First-principles data

When In at the Ga position complexed with Be at the Ga position in alpha-GaN (charge 0, spin 1/2, about C1 symmetry, nucleus: N with 3 Ga at 1.94 Å, with the most spin) is calculated with PBEsol on HSE06 geometries, the isotropic ¹⁴N hyperfine coupling a is 18.0 MHz, the axial ¹⁴N hyperfine coupling b (A∥ = a + 2b) is 25.0 MHz, the quadrupole coupling eQVzz/h of ¹⁴N is 2.39 MHz and the net spin on the atom (in its Voronoi cell) is 0.548 electrons. We ran DD-PBE0 on HSE06 geometries on Be at the B position in h-BN (P63/mmc, No. 194) (at the measured lattice, charge 0, spin 1/2, about C2v symmetry, nucleus: N with 2 B at 1.41 Å and 1 Be at 1.54 Å, 2.69 Å from the atom with the most spin, mean of 2 alike) and found that its isotropic ¹⁴N hyperfine coupling a is 1.67 MHz, its axial ¹⁴N hyperfine coupling b (A∥ = a + 2b) is 2.53 MHz, its quadrupole coupling eQVzz/h of ¹⁴N is -2.23 MHz and its net spin on the atom (in its Voronoi cell) is 0.050 electrons. When the N self-interstitial complexed with B at the Al position in wurtzite AlN (P63mc, No. 186) (charge +2, spin 1/2, about Cs symmetry, nucleus: N with 1 N at 1.41 Å and 3 Al at 1.94 to 2.21 Å, 1.41 Å from the atom with the most spin) is calculated with DD-PBE0 on HSE06 geometries, the isotropic ¹⁴N hyperfine coupling a is 1.87 MHz, the axial ¹⁴N hyperfine coupling b (A∥ = a + 2b) is 7.46 MHz, the quadrupole coupling eQVzz/h of ¹⁴N is 5.54 MHz and the net spin on the atom (in its Voronoi cell) is 0.119 electrons. When Pd on Si's site in β-Si3N4 (P63/m) (charge -3, spin 1/2, about C1 symmetry, nucleus: N with 3 Si at 1.72 to 1.80 Å, 3.03 Å from the atom with the most spin) is calculated with r2SCAN on HSE06 geometries (remark: in a test radical the isotropic part was over 25% off the all-electron value), the isotropic ¹⁴N hyperfine coupling a is 3.67 MHz and the axial ¹⁴N hyperfine coupling b (A∥ = a + 2b) is 0.47 MHz. We ran PBEsol on HSE06 geometries on N on O's site next to Zn on Ga's site in beta-Ga2O3 (C2/m) (charge +2, spin 1, on the Ga site with 4 O at a mean 1.84 Å and the O site with 3 Ga at a mean 1.91 Å, about C1 symmetry, nucleus: N with 1 O at 1.27 Å and 1 Zn at 2.20 Å, part of the defect and with the most spin) (remark: the ground state is unsure) and found that its isotropic ¹⁴N hyperfine coupling a is 15.5 MHz, its axial ¹⁴N hyperfine coupling b (A∥ = a + 2b) is -16.8 MHz, its quadrupole coupling eQVzz/h of ¹⁴N is 2.23 MHz and its net spin on the atom (in its Voronoi cell) is 1.205 electrons. When O on the N site complexed with B at the Si position in sinoite (Si2N2O) (charge +1, spin 1/2, about C1 symmetry, nucleus: N with 3 Si at 1.70 to 1.75 Å, 2.72 Å from the atom with the most spin) is calculated with DD-PBE0 on HSE06 geometries, the isotropic ¹⁴N hyperfine coupling a is 5.21 MHz, the axial ¹⁴N hyperfine coupling b (A∥ = a + 2b) is 2.57 MHz, the quadrupole coupling eQVzz/h of ¹⁴N is -2.05 MHz and the net spin on the atom (in its Voronoi cell) is 0.044 electrons. We ran r2SCAN on HSE06 geometries on N on O's site next to N on O's site in hexagonal La2O3 (P-3m1) (charge +2, spin 1, on the O site with 6 La at a mean 2.73 Å and the O site with 4 La at a mean 2.39 Å, about Cs symmetry, nucleus: N with 1 N at 1.26 Å and 6 La at 2.69 to 3.08 Å, part of the defect and with the most spin) (remark: in a test radical the isotropic part was over 25% off the all-electron value) and found that its isotropic ¹⁴N hyperfine coupling a is 17.5 MHz and its axial ¹⁴N hyperfine coupling b (A∥ = a + 2b) is -10.5 MHz. When Y at the Hf position complexed with N at the O position in m-HfO2 (charge +3, spin 1/2, on the O site with 3 Hf at a mean 2.08 Å, about C1 symmetry, nucleus: N with 2 O at 1.34 to 1.36 Å, 2 Hf at 2.47 to 2.58 Å and 1 Y at 2.95 Å, part of the defect and with the most spin) is calculated with HSE06, the isotropic ¹⁴N hyperfine coupling a is 43.0 MHz, the axial ¹⁴N hyperfine coupling b (A∥ = a + 2b) is 41.2 MHz, the quadrupole coupling eQVzz/h of ¹⁴N is 4.94 MHz, the field-gradient asymmetry η is 0.41, the net spin on the atom (in its Voronoi cell) is 0.664 electrons and the net s spin on the atom (in its PAW sphere) is 0.023 electrons. We ran DD-PBE0 on HSE06 geometries on the Al vacancy complexed with N at the O position in θ-Al2O3 (C2/m, No. 12) (charge +1, spin 1/2, on the Al site with 4 O at a mean 1.77 Å and the O site with 3 Al at a mean 1.83 Å, about C1 symmetry, nucleus: N with 1 O at 1.20 Å, part of the defect and with the most spin) and found that its isotropic ¹⁴N hyperfine coupling a is 21.0 MHz, its axial ¹⁴N hyperfine coupling b (A∥ = a + 2b) is 45.6 MHz, its quadrupole coupling eQVzz/h of ¹⁴N is 7.26 MHz and its net spin on the atom (in its Voronoi cell) is 0.742 electrons.